compound & symmetry & system & method & remark & result \\
\hline
Au6CuAl2 & Fmmm & (001) surface plane, 18.6 Å film & vdW-DF2 & - & DOS near EF (about ±0.2 eV) 0.287 states/eV per atom \\
CaCo2Si2 & - & (100) film, about 10 Å thick, with Zn for the outermost Co & HSE06 & - & DOS near EF (about ±0.2 eV) 0.379 states/eV per atom \\
CaCo2BP & I4mm & - & LDA & - & DOS near EF (about ±0.2 eV) 0.396 states/eV per atom \\
Pt4AuCu & P4/mmm & (110) surface plane, 9.8 Å film & r2SCAN+SOC & - & DOS near EF (about ±0.2 eV) 1.098 states/eV per atom \\
MgAg2Zn & Fm-3m & (110) surface plane, 6.8 Å film & BLYP & - & DOS near EF (about ±0.2 eV) 0.407 states/eV per atom \\
NiPS & P21/c & (010) surface, 5.5 Å film & r2SCAN & - & DOS near EF (about ±0.2 eV) 0.804 states/eV per atom \\
Ir5Co4 & I4/mmm & - & r2SCAN+rVV10 & not the ground state & DOS near EF (about ±0.2 eV) 1.103 states/eV per atom; spin polarisation near the Fermi level -12.64 %; largest on-site spin moment 1.976 μB \\
Zr2Zn3 & Cmcm & (001) surface plane, 6.3 Å film & r2SCAN+SOC & - & DOS near EF (about ±0.2 eV) 0.975 states/eV per atom \\
LaRhSi2 & P21/m & - & PBEsol & - & DOS near EF (about ±0.2 eV) 0.616 states/eV per atom; GH 58.89 GPa; Hill-averaged Young's modulus 152.9 GPa; νH 0.298; isotropic aggregate VP 5.561 km s⁻¹; vt (polycrystal) 2.981 km s⁻¹ \\
Ca2PdAu & Fm-3m & (110) surface plane, 7.5 Å film & r2SCAN & doubtful & DOS near EF (about ±0.2 eV) 0.425 states/eV per atom \\
Sc2Mn2Ga2C & C2/m & (100) surface plane, 4.3 Å film & PBEsol & - & DOS near EF (about ±0.2 eV) 0.755 states/eV per atom; spin polarisation near the Fermi level 30.89 %; largest on-site spin moment 3.011 μB \\
Ti2Nb2CN3 & P4mm & - & PBEsol & - & DOS near EF (about ±0.2 eV) 0.407 states/eV per atom; GH 192.4 GPa; Hill-averaged Young's modulus 478.6 GPa; elastic constant C11 556.5 GPa; elastic constant C12 247.2 GPa; elastic constant C13 123.1 GPa \\
ZrCoGe & Pnma & (001) surface plane, 10.7 Å film & r2SCAN & - & DOS near EF (about ±0.2 eV) 0.845 states/eV per atom \\
CaRu2As2 & I4/mmm & (100) surface plane, 8.3 Å film & PBEsol & - & DOS near EF (about ±0.2 eV) 0.566 states/eV per atom \\
CaY2Ru & P4/mmm & - & PBEsol & - & DOS near EF (about ±0.2 eV) 0.731 states/eV per atom; GH 23.81 GPa; Hill-averaged Young's modulus 61.41 GPa; elastic constant C11 132.2 GPa; elastic constant C12 11.45 GPa; elastic constant C13 24.01 GPa \\
HfPdCuGa & F-43m & (110) surface plane, 6.6 Å film & r2SCAN & - & DOS near EF (about ±0.2 eV) 0.521 states/eV per atom \\
Ag2Te2Se & C2/m & - & HISS & - & DOS near EF (about ±0.2 eV) 0.439 states/eV per atom \\
YZrAs & P4/nmm & - & MS0 & - & DOS near EF (about ±0.2 eV) 0.849 states/eV per atom \\
TiPd5Cu2 & I4/mmm & (100) surface, 7.9 Å film & PBEsol & - & DOS near EF (about ±0.2 eV) 0.320 states/eV per atom \\
Heusler HfPd2Sn & - & - & HSE06 & - & DOS near EF (about ±0.2 eV) 0.289 states/eV per atom; Fermi velocity averaged over the Fermi surface 6.548 10⁵ m/s \\
MgYNiCu & F-43m & (110) surface plane, 11.4 Å film & r2SCAN+rVV10 & - & DOS near EF (about ±0.2 eV) 0.701 states/eV per atom \\
TiMnRhCo & F-43m & (110) surface plane, 4.2 Å film & BEEF-vdW & - & DOS near EF (about ±0.2 eV) 0.860 states/eV per atom; spin polarisation near the Fermi level -8.32 %; largest on-site spin moment 3.561 μB \\
MgHf2Ni4Al & P-3m1 & - & LDA & - & DOS near EF (about ±0.2 eV) 0.627 states/eV per atom \\
NbRh & Pmma & (110) surface plane, 3.7 Å film & r2SCAN+rVV10 & - & DOS near EF (about ±0.2 eV) 0.743 states/eV per atom \\
Zr5C2N3 & I4/mmm & - & r2SCAN & - & DOS near EF (about ±0.2 eV) 0.256 states/eV per atom \\
La3In2Ga & P-3m1 & (10-10) surface plane, 9.4 Å film & r2SCAN & - & DOS near EF (about ±0.2 eV) 0.524 states/eV per atom \\
Fe4GaAl5 & P4/mmm & - & LDA & - & DOS near EF (about ±0.2 eV) 0.878 states/eV per atom; largest on-site spin moment 0.000 μB \\
ScMn2Ga4 & I4/mmm & - & r2SCAN & - & DOS near EF (about ±0.2 eV) 0.557 states/eV per atom; spin polarisation near the Fermi level -16.45 %; largest on-site spin moment 3.323 μB \\
Ta2WMo6 & - & (100)-oriented film, about 12 Å thick (on the ordered crystal's own axes) & r2SCAN & - & DOS near EF (about ±0.2 eV) 0.623 states/eV per atom \\
HfMoGe & Pnma & (100) surface, 13.9 Å film & vdW-DF2 & - & DOS near EF (about ±0.2 eV) 0.544 states/eV per atom \\
La5Ag3 & P4/mmm & - & HSEsol & - & DOS near EF (about ±0.2 eV) 0.939 states/eV per atom \\
BaMgAu & P4/nmm & (100) surface plane, 13.4 Å film & r2SCAN+SOC & doubtful & DOS near EF (about ±0.2 eV) 0.753 states/eV per atom \\